Compound, Space group, System, Method, Median free path (heat carriers) [nm], Median speed (heat carriers) [km/s], Median lifetime (heat carriers) [ps]
manganese vanadium oxide (MnV3O8), "Cm, monoclinic", calculated at 300 K, r2SCAN+U, 28, 3.4, 6.5
cesium sodium manganese fluoride (Cs2NaMnF6), "C2/m, monoclinic", calculated at 300 K, r2SCAN+U, 13, 1.9, 6.7